First-principles data

With MACE-MPA-0 (machine-learned potential), we obtain for La$_2$NCl (R$\bar{3}$m, no. 166) a frequency of the lowest Γ-point optical mode (negative values denote imaginary frequencies) of 81.32 1/cm.
With DFT-r2SCAN, we obtain for rhombohedral BaBiO3 (R-3) (+0.8% uniaxial strain along [0001]) a frequency of the lowest Γ-point optical mode (negative values denote imaginary frequencies) of -35.54 1/cm.
With DFT-HSE06, we obtain for ordered ZnSe$_{0.8}$Te$_{0.2}$ (I$\bar{4}$m2, no. 119) ((100)-plane biaxial strain: +2%, cell clamped out of plane) a frequency of the lowest Γ-point optical mode (negative values denote imaginary frequencies) of 48.74 1/cm.
With r2SCAN+D3(BJ), we obtain for Cs$_2$CaMgF$_6$ (Fm$\bar{3}$m, no. 225) a frequency of the lowest Γ-point optical mode (negative values denote imaginary frequencies) of 88.75 1/cm, an ε$_∞$ (isotropic average) of 2.346, a directionally averaged long-wavelength refractive index of 1.532 and a Δn (n$_e$ − n$_o$) of 0.000.
With DFT-r2SCAN, we obtain for YIr2Zn (R3m) (on the lattice of YCo2Zn) a frequency of the lowest Γ-point optical mode (negative values denote imaginary frequencies) of 98.46 1/cm.
With DFT-r2SCAN, we obtain for PbCd$_3$Se$_2$S$_2$ (C2, no. 5) (shear strain of +3% between the [001] and [010] directions) a frequency of the lowest Γ-point optical mode (negative values denote imaginary frequencies) of 35.33 1/cm.
Calculations on Ag$_2$HgSnS$_2$Se$_2$ (Fmm2, no. 42) with DFT-r2SCAN yield a frequency of the lowest Γ-point optical mode (negative values denote imaginary frequencies) of 16.09 1/cm.
With DFT-PBEsol, we obtain for Na$_2$B$_2$ZrO$_6$ (R$\bar{3}$m, no. 166) a frequency of the lowest Γ-point optical mode (negative values denote imaginary frequencies) of -140.7 1/cm, an ε$_∞$ (isotropic average) of 3.244, a directionally averaged long-wavelength refractive index of 1.801 and a Δn (n$_e$ − n$_o$) of -0.171.